Calculated properties

A random alloy of Ge0.867Hg0.133Te (R3m) was studied in r2SCAN+rVV10, where its mixing energy equals 6.0 meV/atom, its interaction parameter equals 0.104 eV per shared site, its density equals 6.61 g/cm³ and its volume above Vegard's law equals 0.3 %.
Within DFT (r2SCAN), a randomly mixed alloy of SrCaSiO4 (P21/c) is found to have a mixing energy of 12.0 meV/atom, an interaction parameter of 0.168 eV per shared site, a density of 3.96 g/cm³ and a volume above Vegard's law of 0.4 %.